Simulation summary

1. ordered KIn0.5Ga0.5Se2 in #121: mBJ average electron effective mass 0.45 m_e
2. ordered In0.5Ga0.5N in #156, under biaxial strain of +3% in the (11-20) plane: DFT (r2SCAN) (remark: doubtful: the gap is so narrow that the bands may be inverted) average electron effective mass 0.06 m_e
3. HfZrTi2O8 in C222, -2% biaxial strain in the (100) plane: DFT-PBE (remark: doubtful) average electron effective mass 0.77 m_e
4. Cs2Se3 in #36, keeping the Cs2Te3 lattice: DFT (LDA) average electron effective mass 0.55 m_e
5. SnSrNa2O4 in #187: DFT-PBE average electron effective mass 0.44 m_e
6. CdSnS2 in R3m: DFT (LDA) (remark: doubtful) average electron effective mass 0.81 m_e
7. potassium dichloroargentate in #164: DFT-PBEsol average electron effective mass 0.37 m_e
8. Cu7InO4 in #12: revPBE average electron effective mass 0.22 m_e
9. Cs2AlGaS4 in C2, -1.2% biaxial strain in the (001) plane: DFT-PBEsol average electron effective mass 0.37 m_e
10. ordered Ge0.7Si0.3 in #160, P = 0.5 GPa: GFN1-xTB (tight binding) (remark: doubtful: the gap is so narrow that the bands may be inverted) average electron effective mass 0.31 m_e
11. InSc3YN5 in #8, -1.5% biaxial strain parallel to (010), zero out-of-plane strain: DFT-PBEsol average electron effective mass 0.39 m_e
12. Ta2HfSrO8 in #8, +1.5% biaxial strain parallel to (001), zero out-of-plane strain: DFT-PBEsol average electron effective mass 1.20 m_e